DFT results

hybrid DFT (HSE06) gives WIr<sub>4</sub> (space group No. 87) (same cell size and shape as WAu<sub>4</sub>) a density of states within about 0.2 eV of the Fermi level of 0.735 states/eV per atom.